DFT-r2SCAN predicts that the (1 1 1) face of fcc barium metal (14.3 Å thick film) has a surface energy σ of 0.3 J/m^2.

DFT-r2SCAN predicts that the (100) surface of ZrO2 [Pca21] (5.3 Å film) (remark: doubtful: it includes the strain energy of another functional's geometry) has a surface energy σ of 1.3 J/m^2. Experimentally, ZrO2 (amorphous) has a mean surface energy of 0.5 J/m² (surface in air, drop solution calorimetry).